compound  case  functional  remark  Bader charge on the reacting Ru atom in the transition state [e]  Bader charge on the reacting C atom in the transition state [e]  Bader charge on the reacting H atom in the transition state [e]
bare Ru(0001)  reaction Ru(tmm)(CO)3 → C7H5O3Ru* + H* (by C-H scission; Ru(tmm)(CO)3 = tricarbonyl(trimethylenemethane)ruthenium) at a full inhibitor layer of butyltrihydroxysilane (bound by Si(nBu)(OH)3 → SiC4H11O3* + ½ H2; 5.1 per nm²), less one molecule per cell,, 1.57 nm² cell  r2SCAN+rVV10  an unconfirmed saddle; the reference layer relaxed to a lower form  0.11  -0.38  -0.02